Simulation summary

crystal, system, theory, remark, thermochemical reaction threshold ΔE(0 K) [eV]
gas-phase dissociative electron attachment e⁻ + Cu(acac)(C2H4) → Cu(C2H4)⁻ (as loosely held pieces) + acac, acac: acetylacetonato, B2GP-PLYP-D3(BJ)//ωB97X-D3(BJ), not checked against measurements, 4.06
gas-phase electron-impact dissociative ionization e + PtCl2(CO) → PtCl(CO)⁺ + Cl + 2e, -, B2GP-PLYP-D3(BJ)//ωB97X-D3(BJ), not checked against measurements, 12.37
the gas-phase dissociative ionization e⁻ + COCl2 → ClCO⁺ + Cl + 2 e⁻, -, ωB97M-V//ωB97X-D3(BJ), not checked against measurements, 11.59
gas-phase dissociative ionization e⁻ + Hdmpd → CH3C(CH)CH3 + CH3CCH2⁺ + 2 e⁻, "parent molecule: 2,4-dimethyl-1,3-pentadiene", r2SCAN-D4//ωB97X-D3(BJ), -, 11.88